First-principles data

crystal & symmetry & theory & remark & result \\
\hline
SrBi$_6$O$_4$(PO$_4$)$_4$ & P-1 & r2SCAN meta-GGA & - & elastic constant (C11) 153 GPa; elastic constant (C12) 24.0 GPa; elastic constant (C13) 49.0 GPa; elastic constant (C22) 126 GPa; elastic constant (C23) 44.2 GPa; elastic constant (C33) 103 GPa \\
Ca$_2$MgRh$_2$ & Immm & r2SCAN meta-GGA & - & elastic constant (C11) 106 GPa; elastic constant (C12) 68.6 GPa; elastic constant (C13) 40.9 GPa; elastic constant (C22) 132 GPa; elastic constant (C23) 37.3 GPa; elastic constant (C33) 95.4 GPa \\
CrVTe$_4$ & C2/m & r²SCAN+rVV10 & - & elastic constant (C46) -8.4 GPa \\
Sn$_2$SiS$_4$ & P2$_1$/c & r²SCAN+rVV10 & - & elastic constant (C11) 37.9 GPa; elastic constant (C12) 11.4 GPa; elastic constant (C13) 12.6 GPa; elastic constant (C22) 32.6 GPa; elastic constant (C23) 14.8 GPa; elastic constant (C33) 48.6 GPa \\
Ba$_2$MgIn$_3$ & Cm & r2SCAN meta-GGA & - & elastic constant (C44) 26.8 GPa; elastic constant (C55) 15.2 GPa; elastic constant (C66) 23.4 GPa; elastic constant (C15) -4.9 GPa; elastic constant (C25) 3.2 GPa; elastic constant (C35) -3.4 GPa \\
Sr2YSbO6 & P21/c & r2SCAN meta-GGA & - & elastic constant (C46) 5.5 GPa \\
SrCaLa2Se4 & P2/m & r²SCAN+rVV10 & - & elastic constant (C46) 21.5 GPa \\
SrAl$_2$Ge$_2$O$_8$ & P-3 & r2SCAN meta-GGA & - & elastic constant (C15) -1.1 GPa \\
Ba$_8$SrSb$_6$ & R-3 & r²SCAN+rVV10 & - & elastic constant (C11) 49.4 GPa; elastic constant (C12) 26.3 GPa; elastic constant (C13) 17.9 GPa; elastic constant (C33) 42.0 GPa; elastic constant (C44) 16.0 GPa; elastic constant (C14) 0.0 GPa \\
Ca$_3$Rh$_2$Bi$_4$ & C2/m & r²SCAN+rVV10 & - & elastic constant (C44) 10.7 GPa; elastic constant (C55) 12.9 GPa; elastic constant (C66) 31.7 GPa; elastic constant (C15) 2.5 GPa; elastic constant (C25) 5.8 GPa; elastic constant (C35) -5.5 GPa \\
MgFeCr$_4$O$_8$ & Cm & r²SCAN+U & - & elastic constant (C11) 293 GPa; elastic constant (C12) 138 GPa; elastic constant (C13) 130 GPa; elastic constant (C22) 310 GPa; elastic constant (C23) 128 GPa; elastic constant (C33) 319 GPa \\
Zr$_2$ON$_2$ & P1 & r2SCAN meta-GGA & - & elastic constant (C11) 356 GPa; elastic constant (C12) 145 GPa; elastic constant (C13) 143 GPa; elastic constant (C22) 345 GPa; elastic constant (C23) 144 GPa; elastic constant (C33) 342 GPa \\
La3B2N3 & P2/m & r2SCAN meta-GGA & - & elastic constant (C11) 150 GPa; elastic constant (C12) 85.4 GPa; elastic constant (C13) 45.5 GPa; elastic constant (C22) 202 GPa; elastic constant (C23) 57.7 GPa; elastic constant (C33) 297 GPa \\
Ca$_2$CoRh$_4$B$_4$ & Fmmm & r2SCAN meta-GGA & - & elastic constant (C11) 358 GPa; elastic constant (C12) 81.4 GPa; elastic constant (C13) 86.2 GPa; elastic constant (C22) 231 GPa; elastic constant (C23) 123 GPa; elastic constant (C33) 380 GPa \\
MgPd$_8$Cu$_2$ & C2/m & r2SCAN meta-GGA & - & elastic constant (C11) 243 GPa; elastic constant (C12) 149 GPa; elastic constant (C13) 101 GPa; elastic constant (C22) 206 GPa; elastic constant (C23) 141 GPa; elastic constant (C33) 247 GPa \\
Zr2MoAl & P4/mmm & r2SCAN meta-GGA & - & elastic constant (C11) 212 GPa; elastic constant (C12) 96.4 GPa; elastic constant (C13) 90.5 GPa; elastic constant (C33) 177 GPa; elastic constant (C44) 42.9 GPa; elastic constant (C66) 64.3 GPa \\
CuIn$_2$Se$_2$S$_2$ & C2 & r²SCAN+rVV10 & - & elastic constant (C44) 19.9 GPa; elastic constant (C55) 2.6 GPa; elastic constant (C66) 21.1 GPa; elastic constant (C15) 3.2 GPa; elastic constant (C25) 1.5 GPa; elastic constant (C35) 0.3 GPa \\
CaYPt$_2$Ga$_4$ & Amm2 & r2SCAN meta-GGA & - & elastic constant (C44) 36.6 GPa; elastic constant (C55) 53.6 GPa; elastic constant (C66) 77.9 GPa \\
SrLaAsO & Pmc2$_1$ & r²SCAN+rVV10 & elastically unstable & elastic constant (C11) 87.0 GPa; elastic constant (C12) 47.9 GPa; elastic constant (C13) 32.6 GPa; elastic constant (C22) 66.0 GPa; elastic constant (C23) 34.1 GPa; elastic constant (C33) 108 GPa \\
Ag$_2$MgSnS$_4$ & I-4 & r2SCAN meta-GGA & - & elastic constant (C16) -0.2 GPa \\
LiEuGe$_2$ & Pnma & r2SCAN meta-GGA & - & elastic constant (C44) 42.8 GPa; elastic constant (C55) 35.3 GPa; elastic constant (C66) 49.0 GPa \\
InAlTe3 & Cc & r²SCAN+rVV10 & - & elastic constant (C46) -6.1 GPa \\
Nb3Ir4Ga & P4/mmm & r2SCAN meta-GGA & - & elastic constant (C11) 438 GPa; elastic constant (C12) 163 GPa; elastic constant (C13) 201 GPa; elastic constant (C33) 434 GPa; elastic constant (C44) 135 GPa; elastic constant (C66) 74.5 GPa \\
Ca$_2$PN$_3$ & Cmce & r2SCAN meta-GGA & - & elastic constant (C11) 305 GPa; elastic constant (C12) 36.1 GPa; elastic constant (C13) 70.0 GPa; elastic constant (C22) 244 GPa; elastic constant (C23) 66.9 GPa; elastic constant (C33) 283 GPa \\
BaSrZn & I4mm & r2SCAN meta-GGA & - & elastic constant (C11) 36.4 GPa; elastic constant (C12) 8.2 GPa; elastic constant (C13) 7.8 GPa; elastic constant (C33) 27.3 GPa; elastic constant (C44) 9.5 GPa; elastic constant (C66) 13.1 GPa \\
OsC4O4Cl2 & C2/c & r²SCAN+rVV10 & - & elastic constant (C46) 1.8 GPa \\
Ca$_4$Mn$_3$O$_3$(BO$_3$)$_3$(CO$_3$) & P6$_3$ & r²SCAN+U & - & elastic constant (C11) 198 GPa; elastic constant (C12) 78.1 GPa; elastic constant (C13) 68.4 GPa; elastic constant (C33) 197 GPa; elastic constant (C44) 66.7 GPa \\
W$_4$Mo$_5$ & I4/mmm & r2SCAN meta-GGA & - & elastic constant (C11) 522 GPa; elastic constant (C12) 181 GPa; elastic constant (C13) 181 GPa; elastic constant (C33) 523 GPa; elastic constant (C44) 126 GPa; elastic constant (C66) 127 GPa \\
Ca$_6$Si$_2$NF & Fm-3m & r2SCAN meta-GGA & - & elastic constant (C11) 122 GPa; elastic constant (C12) 22.1 GPa; elastic constant (C44) 45.6 GPa \\
C4H4CdN4O6 & P21/c & r²SCAN+rVV10 & - & elastic constant (C46) -2.2 GPa \\
Y2Au3InAl4 & P-4m2 & r2SCAN meta-GGA & - & elastic constant (C11) 163 GPa; elastic constant (C12) 56.9 GPa; elastic constant (C13) 86.6 GPa; elastic constant (C33) 146 GPa; elastic constant (C44) 45.2 GPa; elastic constant (C66) 43.5 GPa \\
K$_2$AgCaCl$_5$ & Cmc2$_1$ & r²SCAN+rVV10 & - & elastic constant (C44) 10.7 GPa; elastic constant (C55) 8.7 GPa; elastic constant (C66) 9.0 GPa \\